According to r2SCAN, ScTi2 (Cmcm, No. 63) has a product of resistivity and electron mean free path along the least favourable axis of 183 ×10⁻¹⁶ Ω m².
According to r2SCAN, Mn2Pt5Ga (Pbam, No. 55) has a Ga 4p orbital occupancy per atom of 2.4 and an occupied Ga 4p band centre relative to EF of -4.52 eV.
At the r2SCAN level, ordered Ag2Ga2.5Al0.5 (P2/m, No. 10) shows an interband imaginary permittivity ε″ at 3 eV of 11 and an interband imaginary permittivity ε″ at 5 eV of 3.2.
At the r2SCAN level, LaMg3Sn2 (C2/m, No. 12) shows a La 5d orbital occupancy per atom of 2.3, an occupied La 5d band centre relative to EF of -2.08 eV, a La 4f orbital occupancy per atom of 0.2, an occupied La 4f band centre relative to EF of -1.38 eV, a Sn 5s orbital occupancy per atom of 1.6 and an occupied Sn 5s band centre relative to EF of -7.84 eV.